First-principles data

At the optPBE-vdW level, K$_3$Ba$_6$BiSb$_2$O$_3$ [C2/m, monoclinic] (remark: doubtful: it includes the strain energy of another functional's geometry) shows an energy of mixing from KBa2BiO and KBa2SbO in the P4/mmm structure of 0.400 meV/atom.